DFT results

[DFT-LDA] Ge2SbAsS5 in P3m1: effective mass of electrons = 0.43 m_e